GaN, point defect Ga_{N}, charge 0, spin 1, about C3v symmetry, nucleus: Ga with 3 N at 1.92 to 1.94 Å and 1 Ga at 2.30 Å, 2.3 Å from the atom with the most spin, mean of 3 alike by r2SCAN on HSE06 geometries (remark: the isotropic part lacks core polarization; in a test radical the isotropic part was over 25% off the all-electron value) => ⁶⁹Ga isotropic hyperfine coupling 241 MHz, b(⁶⁹Ga) (axial hf term, A∥ = a + 2b) 34.3 MHz